DFT results

PBE0-D3(BJ)//ωB97X-D3(BJ) predicts that the gas-phase dissociative electron attachment e⁻ + Si(NHSiMe3) → Si + NHSiMe3⁻ (remark: not checked against measurements) has a thermochemical reaction threshold ΔE(0 K) of 2.91 eV.